| Compound | Space group | Functional | Result |
|---|---|---|---|
| tetragonal Ba₂S | P4₂/mnm, #136 | r²SCAN+rVV10 | Ba 5p orbital occupancy per atom 6.0; DOS-weighted average of E − EF over occupied Ba 5p states -14.68 eV; S 3p orbital occupancy per atom 5.5; DOS-weighted average of E − EF over occupied S 3p states -3.96 eV |
| CsCl-type silver(I) fluoride | - | r2SCAN | Ag 4d orbital occupancy per atom 9.9; DOS-weighted average of E − EF over occupied Ag 4d states -1.37 eV; F 2p orbital occupancy per atom 5.7; DOS-weighted average of E − EF over occupied F 2p states -3.43 eV |
| monoclinic FMoO₄Sm | P2₁/c, #14 | r2SCAN | Sm 5d orbital occupancy per atom 1.0; VBM-referenced center of mass of the occupied Sm 5d partial DOS -2.81 eV; Mo 4d orbital occupancy per atom 3.4; VBM-referenced center of mass of the occupied Mo 4d partial DOS -3.55 eV; O 2p orbital occupancy per atom 4.7; VBM-referenced center of mass of the occupied O 2p partial DOS -1.81 eV |
| CeRhZn | Pnma | r2SCAN | Ce 5d orbital occupancy per atom 2.6; DOS-weighted average of E − EF over occupied Ce 5d states -2.48 eV; Ce 4f orbital occupancy per atom 1.1; DOS-weighted average of E − EF over occupied Ce 4f states -0.81 eV; Rh 4d orbital occupancy per atom 8.4; DOS-weighted average of E − EF over occupied Rh 4d states -2.64 eV |
| rhombohedral HfMg₂Pd₄Sc | R-3m, #166 | r2SCAN | Sc 3d orbital occupancy per atom 1.8; DOS-weighted average of E − EF over occupied Sc 3d states -2.42 eV; Hf 5d orbital occupancy per atom 3.0; DOS-weighted average of E − EF over occupied Hf 5d states -2.84 eV; Pd 4d orbital occupancy per atom 9.4; DOS-weighted average of E − EF over occupied Pd 4d states -3.60 eV |
| ThRu2GeSi | I4mm | r2SCAN | Th 6d orbital occupancy per atom 2.6; DOS-weighted average of E − EF over occupied Th 6d states -2.91 eV; Th 5f orbital occupancy per atom 0.5; DOS-weighted average of E − EF over occupied Th 5f states -2.01 eV; Ru 4d orbital occupancy per atom 7.5; DOS-weighted average of E − EF over occupied Ru 4d states -2.54 eV |
| trigonal C₂S₂Ti₃Zr | P3m1, #156 | r2SCAN | Zr 4d orbital occupancy per atom 3.0; Ti 3d orbital occupancy per atom 2.8; DOS-weighted average of E − EF over occupied Ti 3d states -3.14 eV; C 2p orbital occupancy per atom 3.4; DOS-weighted average of E − EF over occupied C 2p states -3.59 eV; S 3p orbital occupancy per atom 4.6 |
| CsLa2CuSe3S | Cmcm | r²SCAN+rVV10 | Cs 5p orbital occupancy per atom 6.0; VBM-referenced center of mass of the occupied Cs 5p partial DOS -8.05 eV; La 5d orbital occupancy per atom 1.8; La 4f orbital occupancy per atom 0.2; VBM-referenced center of mass of the occupied La 4f partial DOS -1.47 eV; Cu 3d orbital occupancy per atom 9.8 |
| rhombohedral BBr₁₂Ce₇ | R-3, #148 | r²SCAN+U | Ce 5d orbital occupancy per atom 1.8; VBM-referenced center of mass of the occupied Ce 5d partial DOS -3.35 eV; Ce 4f orbital occupancy per atom 1.2; VBM-referenced center of mass of the occupied Ce 4f partial DOS -1.43 eV; B 2p orbital occupancy per atom 2.4; VBM-referenced center of mass of the occupied B 2p partial DOS -1.30 eV |
| orthorhombic Mn₃Ta₂Ti₃ | Immm, #71 | r2SCAN | Ti 3d orbital occupancy per atom 2.9; DOS-weighted average of E − EF over occupied Ti 3d states -1.61 eV; Ta 5d orbital occupancy per atom 4.2; DOS-weighted average of E − EF over occupied Ta 5d states -2.00 eV; Mn 3d orbital occupancy per atom 5.8; DOS-weighted average of E − EF over occupied Mn 3d states -2.14 eV |
| L21 MnRh₂Ti | - | r2SCAN | Ti 3d orbital occupancy per atom 2.7; DOS-weighted average of E − EF over occupied Ti 3d states -2.92 eV; Mn 3d orbital occupancy per atom 5.5; DOS-weighted average of E − EF over occupied Mn 3d states -3.20 eV; Rh 4d orbital occupancy per atom 8.4; DOS-weighted average of E − EF over occupied Rh 4d states -3.34 eV |
| cubic ordered Ba₀.₅Ca₀.₅Rh₂ | F-43m, #216 | r2SCAN | Ba 5p orbital occupancy per atom 5.9; DOS-weighted average of E − EF over occupied Ba 5p states -12.68 eV; Rh 4d orbital occupancy per atom 8.5; DOS-weighted average of E − EF over occupied Rh 4d states -1.97 eV |
| monoclinic MnNa₂Se₆Ti₂ | C2/m, #12 | r2SCAN | Mn 3d orbital occupancy per atom 5.3; VBM-referenced center of mass of the occupied Mn 3d partial DOS -3.18 eV; Ti 3d orbital occupancy per atom 2.6; VBM-referenced center of mass of the occupied Ti 3d partial DOS -3.11 eV; Se 4p orbital occupancy per atom 4.8; VBM-referenced center of mass of the occupied Se 4p partial DOS -2.98 eV |
| rhombohedral InMg₂Pd₄Sn | R-3m, #166 | r2SCAN | Pd 4d orbital occupancy per atom 9.5; DOS-weighted average of E − EF over occupied Pd 4d states -3.31 eV; In 5s orbital occupancy per atom 1.2; DOS-weighted average of E − EF over occupied In 5s states -6.48 eV; In 5p orbital occupancy per atom 2.6; DOS-weighted average of E − EF over occupied In 5p states -3.32 eV |
| Cs8O3Cl2 | C2/m | r²SCAN+rVV10 | Cs 5p orbital occupancy per atom 5.9; VBM-referenced center of mass of the occupied Cs 5p partial DOS -8.64 eV; O 2p orbital occupancy per atom 5.4; VBM-referenced center of mass of the occupied O 2p partial DOS -0.28 eV; Cl 3p orbital occupancy per atom 5.8; VBM-referenced center of mass of the occupied Cl 3p partial DOS -3.55 eV |
| monoclinic Ag₂NiY₈ | C2/m, #12 | r2SCAN | Y 4d orbital occupancy per atom 2.1; DOS-weighted average of E − EF over occupied Y 4d states -1.22 eV; Ni 3d orbital occupancy per atom 8.8; DOS-weighted average of E − EF over occupied Ni 3d states -2.04 eV; Ag 4d orbital occupancy per atom 9.7; DOS-weighted average of E − EF over occupied Ag 4d states -5.22 eV |